DFT results

Compound, Space group, System, Theory, Remark, Result, experimental value
rhombohedral AsMgO3, R-3, -, TASK, -, hole conductivity effective mass (directional harmonic mean) 2.166 m_0, -
trigonal Ba3NbO9Sn2, P-3m1, -, HISS, -, computed bandgap 0.0 eV, -
orthorhombic Al4GeLu2SiZn2, Amm2, -, r2SCAN meta-GGA, -, atomic volume 18 A^3/atom, -
rocksalt baria, Fm-3m, +1% biaxial strain parallel to (001), HSE06 hybrid DFT, -, computed bandgap 3.2 eV, unstrained BaO (Fm-3m): band gap = 4.2 eV (single crystal)
rhombohedral BiS3Sc, R3c, -, PET-OMat-S (machine-learned potential), -, atomic volume 24 A^3/atom, -
tetragonal CaGa2NiRu, I-4m2, -, HSEsol, -, atomic volume 17 A^3/atom, -
orthorhombic AgCs2F3, Immm, -, vdW-DF3-opt1, -, formation enthalpy -2.2 eV/atom, -
α′-Ag3In, -, -, r2SCAN meta-GGA, -, "near-Fermi-level density of states (DOS, window half-width ≈ 0.2 eV) 0.290 states/eV per atom; average v_F 12.70 10⁵ m/s; Drude plasma energy ħω_p averaged over directions 8.576 eV; ⟨ρλ⟩ (orientational average) 9.105 10⁻¹⁶ Ω m²", -
orthorhombic OSY, Cmce, -, DFT-LDA, -, computed bandgap 1.1 eV, -
hexagonal AlC2Nb4P, P-6m2, -, DFT (PBEsol), -, "elastic stiffness c33 317.8 GPa; elastic stiffness c44 171.3 GPa; ν_H 0.237; speed of sound (longitudinal, polycrystalline) 7.446 km/s; transverse elastic wave velocity in the polycrystal 4.374 km/s; elastic-constant Debye temperature T_D 600.8 K", -
rhombohedral LuS2Tl, R-3m, -, DFT (PBEsol), -, formation enthalpy -1.5 eV/atom, -
orthorhombic PbS4Sr3, Pmmm, -, r²SCAN+rVV10, -, computed bandgap 2.5 eV, -
orthorhombic C2NV3, Immm, "biaxially strained by +1.5% in the (001) plane, cell otherwise fixed", rVV10, -, "near-Fermi-level density of states (DOS, window half-width ≈ 0.2 eV) 0.671 states/eV per atom", -
tetragonal NPdScTi2, I4/mcm, -, DFT-LDA, -, atomic volume 14 A^3/atom, -
triclinic Lu5O12ScTa, P1, -, r2SCAN meta-GGA, -, theoretical density 9.026 g/cc; average nearest-neighbour interatomic distance 2.076 Å; cell parameter a 6.245 Å; b 6.279 Å; c 6.323 Å; Sc–neighbour distance averaged over the 6 closest atoms 2.153 Å, -
orthorhombic O8Si2TiW, Imm2, -, SOGGA, -, "near-Fermi-level density of states (DOS, window half-width ≈ 0.4 eV) 0.339 states/eV per atom; spin polarisation of the electronic states near the Fermi level 16.75 %; maximum atom-resolved spin moment 0.233 μB", -
tetragonal GaRhZn2, P4/mmm, -, DFT (PBEsol), without LO-TO splitting, highest-frequency Γ mode without LO–TO splitting 220 cm⁻¹, -
BaLaZn4, P6/mmm, -, DFT (PBEsol), -, atomic volume 24 A^3/atom, -
monoclinic PbSSeSn, P2/m, uniaxially strained by -0.5% along [100], r2SCAN meta-GGA, -, computed bandgap 0.0 eV, -
CsKLiSb, R3m, -, PET-OMat-S (machine-learned potential), -, lowest zone-centre optic mode frequency (negative when imaginary) 54.89 cm⁻¹, -
orthorhombic Bi4La3Y, Cmmm, applied [100]–[001] shear of +2.25%, r2SCAN meta-GGA, -, "near-Fermi-level density of states (DOS, window half-width ≈ 0.2 eV) 0.088 states/eV per atom; E_strain 3.064 meV atom⁻¹; σ_shear 1.225 GPa", -
monoclinic AlInS2, Cm, -, DFT-LDA, -, "hole conductivity effective mass (directional harmonic mean) 0.288 m_0; modulus of rigidity (Hill average) 18.56 GPa; VRH Young's modulus 46.38 GPa; ν_H 0.249; speed of sound (longitudinal, polycrystalline) 3.826 km/s", -
hexagonal AsPRb2Zn2, P-6m2, with the lattice vectors of K2Zn2PAs, M06-SX, -, computed smallest direct gap 1.478 eV, -
rhombohedral CuLaPdZn, R3m, -3.6% biaxial strain parallel to (11-20), DFT (PBEsol), doubtful: two programs disagree under PBEsol, E_strain 21.41 meV atom⁻¹, -
trigonal Br6GeRbSb, P312, uniaxially strained by +2% along [0001], PBEsol+SOC, -, computed smallest direct gap 2.515 eV, -
LaIrSn3, I4mm, -, DFT-LDA, -, "near-Fermi-level density of states (DOS, window half-width ≈ 0.2 eV) 0.349 states/eV per atom", -
tetragonal CsHgLiSe2, I-4m2, -, LAK, -, atomic volume 30 A^3/atom, -
Ca2ZrSnN4, P2/m, -, vdW-DF-cx, without LO-TO splitting, highest-frequency Γ mode without LO–TO splitting 608 cm⁻¹, -
InAl3As2SbP, Pm, on the lattice of InGa3As2SbP, r2SCAN meta-GGA, without LO-TO splitting, highest-frequency Γ mode without LO–TO splitting 380 cm⁻¹, -
tetragonal CrTa3, P4/mmm, -, RPA@r²SCAN, -, formation enthalpy 0.0 eV/atom, -
rhombohedral Al3InO8Zn2, R-3m, -, DFT-LDA, -, atomic volume 10 A^3/atom, -
cubic LaY3, Pm-3m, -, DFT-LDA, -, "near-Fermi-level density of states (DOS, window half-width ≈ 0.4 eV) 1.446 states/eV per atom; ΔE_mix vs. Fm-3m La and Fm-3m Y 18.02 meV atom⁻¹", -